DFT results

With HSE06 hybrid DFT, we obtain for tetragonal BaTaO2N (P4/mmm) a formation energy of -2.39 eV per atom.
With r2SCANh, we obtain for monoclinic CaHg8Zn7O16 (C2/m) a formation energy of -1.06 eV per atom.
Calculations on monoclinic Mo2TcSe3 (P2_1/m) with r2SCAN meta-GGA yield a formation energy of -0.58 eV per atom.
Calculations on monoclinic MgHf5N6 (C2/m) with r2SCAN meta-GGA yield a formation energy of -1.87 eV per atom.
With r2SCAN meta-GGA, we obtain for cubic Cu3Ga (Pm-3m) a formation energy of -0.10 eV per atom.
Calculations on orthorhombic V3W2O12 (Pbcn) with r2SCAN+U yield a formation energy of -2.25 eV per atom.
Calculations on trigonal SrGeTeO6 (P312) with HSE06 hybrid DFT yield a formation energy of -1.84 eV per atom.
With r2SCAN+rVV10, we obtain for orthorhombic Ba2ZnAs2 (Ibam) a formation energy of -1.17 eV per atom.
Calculations on Ba2Cd (I4/mmm) with r2SCAN+rVV10 yield a formation energy of -0.25 eV per atom.
Calculations on tetragonal LaIr4Ge6 (I-42m) with r2SCAN meta-GGA yield a formation energy of -0.53 eV per atom.
Calculations on tetragonal KPtSn3 (I4mm) with r2SCAN meta-GGA yield a formation energy of -0.40 eV per atom.
Calculations on triclinic SiTe8Se7O32 (P1) with r2SCANh yield a formation energy of -0.96 eV per atom.
With r2SCAN meta-GGA, we obtain for hexagonal Hf35As (P-6m2) (nonmagnetic calculation) a formation energy of -0.02 eV per atom.
Calculations on rhombohedral Bi2MgTe4 (R-3m) with r2SCAN+rVV10 yield a formation energy of -0.48 eV per atom.
Calculations on MgTiN2 (R-3m) with DFT (PBEsol) yield a formation energy of -1.45 eV per atom.
With r2SCAN meta-GGA, we obtain for AlZr4Se8 (F-43m) a formation energy of -1.45 eV per atom.